orthorhombic ordered PbS0.75Se0.25 (space group Pmmm) | PBEsol | compression modulus 58 GPa
rhombohedral MgCdGa4O8 (space group R3m) | GFN1-xTB (tight binding) | compression modulus 98 GPa